Calculated properties

AgP2F12 (P-1), sheet, 2 layers / HSE06+D3(BJ) / work function 10.34 eV
Al2As3B, thin (010)-oriented layer, thickness ≈ 11 Å, indices referred to the ordered cell, Sb substituted for the outermost As / PBEsol+D3 / work function 3.90 eV
tetragonal IrMo (P4/mmm, tetragonal), (110) slab, 7.7 Å thin film / DFT (LDA) / work function 4.99 eV
NiCu3 (Pmmn), (001) surface, 17.2 Å film / DFT (LDA) / work function 5.15 eV